DFT results

We ran GGA-PBEsol on PdNi$_5$PtGe$_4$ (No. 156) and found that its N(E) within ~0.4 eV of E$_F$ is 0.550 states/eV per atom. We ran r²SCAN on Mg7AuC12 (Cm) (far pair) and found that its shortest Au···Au pair distance d$_{min}$ is 4.840 Å. We ran r²SCAN on the (110) surface of Ti4Ru5Sn (P4/mmm) (8.7 Å film) and found that its N(E) within ~0.2 eV of E$_F$ is 0.598 states/eV per atom. When Ta substituting for Nb in Nb3Mo4 (R-3) (1 in 12) is calculated with r²SCAN+SOC (remark: doubtful: it includes the strain energy of another functional's geometry), the ΔE$_{sub}$ is -0.16 eV. We ran r²SCAN+SOC on HfNb$_2$Si$_2$ (100) (No. 127) (thickness t = 3.4 Å) and found that its N(E) within ~0.2 eV of E$_F$ is 1.422 states/eV per atom. When cubic caesium silver iron chloride is calculated with GGA-PBEsol (remark: not the ground state), the atomic volume is 25.7 Å³ per atom. When HfZr$_4$Ag (No. 123) is calculated with LDA, the N(E) within ~0.2 eV of E$_F$ is 1.142 states/eV per atom. We ran MEAM (force field) on VNi$_3$ (No. 59) and found that its K$_0$ is 206 GPa. When CaZrP$_2$ (11-20) (No. 160) (thickness t = 5.7 Å) is calculated with r²SCAN+SOC, the ionisation energy is 4.02 eV. We ran r²SCAN on Mo$_3$Ag (010) (No. 65) (thickness t = 4.3 Å) and found that its workfunction is 4.42 eV. We ran GGA-PBEsol on a cobalt dopant on a germanium site (CoGe) in orthorhombic magnesium germanium nitride (1 out of 8) and found that its computed energy gap between occupied and unoccupied states is 0.139 eV. We ran HSE on Cs2SeF4Cl2 (I4/m) (remark: doubtful: it includes the strain energy of another functional's geometry) and found that its formation energy per atom is -1.91 eV/atom. When CrIr (11-20) (No. 187) (thickness t = 4.0 Å) is calculated with GGA-PBEsol, the computed bandgap is 0.00 eV. When neutral lithium at an interstitial site (Li$_\text{i}$) in SnGe$_5$ (No. 186) (48-atom cell, Ge-rich growth conditions) is calculated with MACE-MPA-0 (machine-learned potential), the E$_{form}$ is -0.18 eV. When the (100) surface of Fe4Pd4Ni5 (I4/m) (4.7 Å film) is calculated with GGA-PBEsol, the mean nearest-neighbor separation is 2.420 Å, the slab thickness d between the centres of the outermost atoms is 4.030 Å and the shortest nearest-neighbor distance is 2.314 Å. When a cadmium dopant on an aluminum site (Cd$_\text{Al}$) in 211 MAX phase vanadium aluminium carbide (1 out of 8) is calculated with r²SCAN, the length of lattice vector a is 2.895 Å, the lattice parameter c is 13.21 Å, the ⟨d⟩ from the doped site to its 12 NNs is 2.844 Å and the per-atom volume change ΔV/V$_0$ is 1.547 %. We ran TM on neutral antisite antimony on the germanium sublattice (SbGe) in Hf$_2$GeSb (No. 194) (32-atom supercell) and found that its N(E) within ~0.4 eV of E$_F$ is 0.452 states/eV per atom. When a neutral vacancy on the zirconium sublattice (VZr) (next to 2 Sc and 9 Zr) in ScZr$_7$ (No. 71) (24-atom supercell) is calculated with SOGGA, the N(E) within ~0.4 eV of E$_F$ is 1.214 states/eV per atom. We ran r²SCAN on SrAu$_2$Sn$_2$ (100) (No. 129) (thickness t = 4.6 Å) and found that its γ$_{surf}$ is 0.61 J m-2. We ran SCAN+rVV10 on D022 VPt$_3$ and found that its N(E) within ~0.4 eV of E$_F$ is 0.848 states/eV per atom, its spin polarisation near the Fermi level is 30.60 % and its largest local magnetic moment (spin contribution) is 1.166 Bohr magnetons. In the lab, VPt3 (phase not stated) shows an ordered moment of 1 μB (for V, 1.7 K, atomically ordered). We ran r²SCAN on Pd$_2$NiSb$_6$ (10-10) (No. 162) (thickness t = 17.2 Å) and found that its γ$_{surf}$ is 0.73 J m-2. When a neutral Zr interstitial in Zr3TaSe7Te (Cm) (36-atom cell) is calculated with r²SCAN, the N(E) within ~0.4 eV of E$_F$ is 0.310 states/eV per atom. When Cs2InCrI2Cl4 (I4/mmm) is calculated with HISS, the largest local magnetic moment (spin contribution) is 2.992 Bohr magnetons. We ran r²SCAN on neutral antisite titanium on the niobium sublattice (TiNb) (next to 1 Nb, 8 Ru, 1 Ta and 4 Ti) in TiTa$_2$Nb$_3$Ru$_6$ (No. 107) (24-atom supercell) (remark: doubtful: the average over energy may be far from the value at the Fermi level itself, and can even change the other way) and found that its N(E) within ~0.4 eV of E$_F$ is 0.665 states/eV per atom.